Simulation summary

compound; system; theory; N(E) within ~0.2 eV of E_F [states/eV per atom]
PtAg; thin film exposing the (110) face, approximately 8 Å thick, {100} in cubic notation, with copper replacing the outermost silver; GGA-PBEsol; 0.782